At the PBEsol on rescaled r2SCAN geometries level, a freestanding 1.2-nm-thick (10-10)-oriented thin film of hexagonal TaSi2 (tantalum disilicide) (space group P6222, no. 180) (atomic layers: 17, termination: Si on both faces, as-cut spacing to next Si layer: 0.66 Å) (remark: not checked against measurements) shows a per-atom excess energy E_exc vs. bulk (0 K, extra atoms vs. diamond Si) of 0.318 eV per atom and an excess energy per unit nominal surface area at 0 K with diamond-structure silicon as the reference for surplus atoms of 2.13 J m-2.
According to PBEsol on rescaled r2SCAN geometries, a freestanding 1.05-nm-thick (10-11)-oriented thin film of hexagonal Re (rhenium) (space group P63/mmc, no. 194) (10-atomic-layer slab, Re-terminated on both sides with an unrelaxed first interlayer spacing of 0.35 Å) (remark: not checked against measurements) has a formation energy per atom relative to the parent bulk crystal at 0 K of 0.639 eV per atom and an energy relative to bulk, normalised to the nominal surface area (T = 0 K) of 3.69 J m-2.
According to DFT (r2SCAN), a freestanding 1.11-nm-thick (001)-oriented thin film of tetragonal Al3Hf (space group I4/mmm, no. 139) (Al3Ti-type (D022), 5 atomic planes, Al-terminated top and bottom) (remark: not checked against measurements) has an energy per atom relative to the bulk crystal at 0 K (excess atoms referenced to Al metal) of 0.264 eV per atom and a 0 K surface excess energy per nominal area with a metallic Al reservoir for off-stoichiometric atoms of 1.38 J m-2.
At the DFT (r2SCAN) level, a freestanding 3.01-nm-thick (111)-oriented thin film of tetragonal TiAl (titanium aluminide) (space group P4/mmm, no. 123) (13-atomic-layer film, indexed in the four-atom cell setting) (remark: not checked against measurements; magnetic here, unlike the bulk, perhaps spuriously) shows a formation energy per atom relative to the parent bulk crystal at 0 K of 0.113 eV per atom and an energy relative to bulk, normalised to the nominal surface area (T = 0 K) of 1.69 J m-2.